When C₁₀H₆Cl₄O₂P₂ (space group P2₁) is calculated with r2SCAN+rVV10, the number of 2p electrons per carbon atom in filled states is 2.9, the occupied C 2p band centre relative to the VBM is -4.58 eV, the number of 1s electrons per hydrogen atom in filled states is 0.7, the occupied H 1s band centre relative to the VBM is -5.54 eV, the number of 3p electrons per phosphorus atom in filled states is 1.6 and the occupied P 3p band centre relative to the VBM is -5.72 eV.

When Cu1 Na3 O2 (space group Ibam) is calculated with r²SCAN, the Vzz at the Cu nucleus is -8.86 ×10²¹ V/m², the asymmetry parameter of the electric field gradient at Cu is 0.72, the magnitude of the Cu quadrupole coupling constant is 47.1 MHz, the max. NQR freq. (Cu) is 25.5 MHz, the Vzz at the O nucleus is 5.90 ×10²¹ V/m² and the asymmetry parameter of the electric field gradient at O is 0.08.

We ran r²SCAN on Hf2Ta4Ga3C3 (space group C2/c) and found that its D(EF) with spin-orbit interaction is 0.24 per eV per atom.

When Ag2 Au1 F6 (space group C2/c) is calculated with r²SCAN, the Ag 4d PDOS at EF (states/eV/Ag atom) is 0.41, the Au 5d PDOS at EF (states/eV/Au atom) is 0.019 and the F 2p PDOS at EF (states/eV/F atom) is 0.063.

We ran r²SCAN on Au2 In4 La1 (space group Pnma) and found that its La 5d PDOS at EF (states/eV/La atom) is 0.53, its La 4f PDOS at EF (states/eV/La atom) is 0.10, its Au 5d PDOS at EF (states/eV/Au atom) is 0.061, its In 5s PDOS at EF (states/eV/In atom) is 0.065 and its In 5p PDOS at EF (states/eV/In atom) is 0.23.

We ran r²SCAN on Al1 Sc1 Zr2 (space group Cmcm) and found that its average interband contribution to Im(ε) in the 800–2500 nm range is 39.

We ran r²SCAN on ZrNiZnIn (space group F-43m) and found that its spectral reflectance R(λ) at 450 nm is 48 %, its spectral reflectance R(λ) at 550 nm is 44 %, its spectral reflectance R(λ) at 633 nm is 43 % and its spectral reflectance R(λ) at 650 nm is 45 %.

When B2 Os3 U1 (space group P6/mmm) is calculated with r²SCAN, the net spin moment is 0.00 μB/atom.

Experiment gives Nb (Im-3m) a longitudinal speed of sound of 4.92 km/s (polycrystal, 293 K). Experiment gives Nb (bcc, Im-3m) a transverse speed of sound of 2100 m/s, or 2.1 km/s and a Debye temperature of 275 K (calorimetric, approximate). We ran r²SCAN on Nb (space group P6₃/mmc) (remark: metallic, and in good metals electrons carry most of the heat) and found that its B/G is 3.85, its speed of longitudinal sound waves is 5.35 km s⁻¹, its shear wave velocity is 2.35 km s⁻¹, its average speed of sound is 2.65 km s⁻¹, its Debye temperature is 298 K and its minimum lattice thermal conductivity κ_min is 0.79 W/mK.

We ran r²SCAN on CoNi2 (space group P-3m1) and found that its net spin moment is 1.10 μB/atom.

When ordered Rb₀.₅K₀.₅MgBi (space group P4mm) is calculated with r2SCAN+rVV10 shifted to the HSE06 gap, the ordinary refractive index at 589 nm is 3.60 and the refractive index n in the crystallographic c direction at λ = 589 nm is 3.49.

When Mo1 O3 Sr1 (space group P2₁/m) is calculated with r2SCAN+U, the net spin moment is 0.00 μB/atom.